First-principles data

crystal  space group  case  method  remark  substitution energy E_sub [eV]
D022 NbAl3  I4/mmm  substitutional mercury on the aluminum site (site 2 of 2), 1 in 27  r2SCAN+D3(BJ)  doubtful: it includes the strain energy of another functional's geometry  1.34
Hg3ZnS2Se2  Cmm2  substitutional bismuth on the zinc site, 1 in 4  MACE-MPA-0 (machine-learned potential)  -  1.47
wolframite-type MgMoO4  -  substitutional ruthenium on the magnesium site, 1 in 4  HSE06  -  4.98
WMoAl10  P312  substitutional tin on the aluminum site (site 1 of 5), 1 in 30  optB88-vdW  doubtful: it includes the strain energy of another functional's geometry  1.40